Rb3NbSe3Te (space group R3m), neutral Nb vacancy, 32-atom cell by GW (G0W0@r²SCAN) -> calculated widest gap near the Fermi level 1.821 eV, calculated gap between filled and empty levels 1.821 eV
VBiPbO5 (space group P-1, #2) by HSE06 hybrid DFT -> calculated widest gap near the Fermi level 4.075 eV, calculated gap between filled and empty levels 4.075 eV
BiSF (space group Pnma), Sn substituting for Bi, 1 in 8 by GW (G0W0@r²SCAN) -> calculated widest gap near the Fermi level 0.907 eV, calculated gap between filled and empty levels 0.678 eV
Bi2PbPo4 (space group R-3m, #166), point defect Pb_Bi⁰, 28-atom cell by r²SCAN+rVV10 -> calculated widest gap near the Fermi level 0.230 eV, calculated gap between filled and empty levels 0.000 eV
MgSiO3 post-perovskite, point defect Cr_Si, 25% Cr by r2SCAN meta-GGA (remark: doubtful) -> calculated widest gap near the Fermi level 1.356 eV; vs lab value: undoped MgSiO3 (enstatite, Pbca): band gap 8.8 eV (300 K, normal-incidence specular reflectance)
BaAgF5 (space group P-1), neutral F vacancy (site 3 of 5), 28-atom cell by HSEsol (remark: doubtful: a label or description may not fit the structure that was computed) -> calculated widest gap near the Fermi level 3.309 eV, calculated gap between filled and empty levels 1.792 eV, largest spin moment on one atom 0.619 μB
Zr2Hf3S6Se4 (space group P3m1, #156), point defect V_Hf⁰ (next to 6 S), 45-atom cell by HSE06+D3(BJ) -> calculated widest gap near the Fermi level 0.870 eV, calculated gap between filled and empty levels 0.870 eV
stannite ZnCu2GeS4, point defect Sn_Zn, 1 in 4 by HSE06 hybrid DFT -> calculated widest gap near the Fermi level 1.115 eV, calculated gap between filled and empty levels 1.115 eV; vs lab value: undoped ZnCu2GeS4 (stannite, I-42m): band gap 2.25 eV (300 K, direct)
1T-PtS2 (space group P-3m1, #164), point defect Pd_Pt, 5.56% Pd by r²SCAN+D3(BJ) -> calculated widest gap near the Fermi level 0.640 eV, calculated gap between filled and empty levels 0.640 eV; vs lab value: undoped PtS2 (P-3m1): band gap 0.95 eV (layer-type structure)
Zn2Hg3MgTe6 (space group P3m1, #156) by HSE03 -> calculated widest gap near the Fermi level 0.508 eV, calculated gap between filled and empty levels 0.508 eV
Ga4In3P5As2 (space group R3m, #160), point defect Zn_Ga (site 3 of 4), 1 in 12 by mBEEF -> calculated widest gap near the Fermi level 0.790 eV, calculated gap between filled and empty levels 0.000 eV
Sc4Al3N7 (space group Cm), S substituting for N (site 4 of 7), 1 in 21 by optB86b-vdW -> calculated widest gap near the Fermi level 0.611 eV, calculated gap between filled and empty levels 0.000 eV
TlKS3 (space group Cc, #9) by DD-RSH-CAM -> calculated widest gap near the Fermi level 1.888 eV, calculated gap between filled and empty levels 1.888 eV
Al2In5N2P5 (space group Imm2, #44), point defect In_Al⁰ (next to 4 P), 28-atom cell by HSE06 hybrid DFT -> calculated widest gap near the Fermi level 0.545 eV, calculated gap between filled and empty levels 0.545 eV
Ga2Al5GeSb8 (space group P1), close pair by HSE06 hybrid DFT -> calculated widest gap near the Fermi level 0.513 eV, calculated gap between filled and empty levels 0.000 eV
hexagonal delafossite CuScO2, point defect W_Sc, 12.5% W by TASK -> calculated widest gap near the Fermi level 1.543 eV, calculated gap between filled and empty levels 1.543 eV; vs lab value: undoped CuScO2 (phase not stated): band gap 3.5 eV
LN-type SnZnO3 by DD-RSH-CAM -> calculated widest gap near the Fermi level 4.536 eV, calculated gap between filled and empty levels 4.536 eV; vs lab value: band gap 3.4 eV
SeO2 (space group Pmc21, #26) by HSE06+D3(BJ) -> calculated widest gap near the Fermi level 4.780 eV, calculated gap between filled and empty levels 4.780 eV
Pb2MgS2Se (space group I4/mmm, #139), point defect Pb_i⁰, 30-atom cell by M11 (remark: doubtful) -> calculated widest gap near the Fermi level 4.653 eV
In2TiF6 (space group C2/m) by HSE06 hybrid DFT -> calculated widest gap near the Fermi level 2.216 eV, calculated gap between filled and empty levels 2.216 eV
MnCsCl3 (space group Pm-3m, #221) by HSE06 hybrid DFT -> calculated widest gap near the Fermi level 5.484 eV, calculated gap between filled and empty levels 5.484 eV, largest spin moment on one atom 4.555 μB
CuBa4NaC2O10 (space group I-42m, #121), point defect V_Ba⁰, 36-atom cell by evGW0@r²SCAN -> calculated widest gap near the Fermi level 3.385 eV, calculated gap between filled and empty levels 3.385 eV
SbAuF6 (space group P-1, #2) by DSH -> calculated widest gap near the Fermi level 5.762 eV, calculated gap between filled and empty levels 5.762 eV
InHg2CuS4 (space group Pmn21, #31) by B3LYP -> calculated widest gap near the Fermi level 0.972 eV, calculated gap between filled and empty levels 0.972 eV